r2SCAN+rVV10 run on clean Ge(001)-2×1 at an in-plane strain of −3.0%, neutral Te atom on Ge's site, in-plane supercell area 1.20 nm² finished: average tellurium–host bond length (tellurium in the second atomic layer) = 2.69 angstrom, mean Te–host bond length in the third atomic layer (under a dimer row) = 2.79 angstrom, d̄(Te–host), fourth layer, inter-row site = 2.71 angstrom, average bond length between a Te atom in the sixth atomic layer and its host neighbors = 2.68 angstrom, ⟨d(Te–host)⟩, layer 9 = 2.70 angstrom